Computed values

| Crystal | Space group | Method | Wavenumber of the lowest-lying optical phonon at the Brillouin zone centre (negative if imaginary) [cm^-1] |
|---|---|---|---|
| Ti2VC2 | C2/m | PBEsol | 186.1 |
| MoCo₂Ni | I-4m2 | PET-OMat-S (machine-learned potential) | 172.7 |
| Ba2AuP | Fm-3m | PET-MAD-S 1.6+D3(BJ) (machine-learned potential) | 69.44 |
| Au₂Ag₈In | C2/m | PBEsol | 66.11 |